crystal  space group  system  theory  result
Mg2SnI6  P-31m  (0001) surface  r2SCAN+rVV10  surface formation energy 0.10 J/m^2
La3GdW6O23F  P1  -  HSE06  calculated electronic band gap 1.76 eV